Computed values

RuMo (P-3m1), constrained to the RuIr lattice / DFT (PBEsol) / average nearest-neighbor distance: 2.603 angstrom / mean Mo-site bond distance (CN = 12): 2.711 angstrom